First-principles data

## MgSc5Se6 (space group C2/m)
r²SCAN results
lattice constant a: 6.686 Å
lattice constant b: 11.61 Å
lattice constant c: 6.686 Å
density: 4.907 g/cm³
mean distance to the nearest neighbour: 2.702 Å
β of the conventional cell: 109.5 °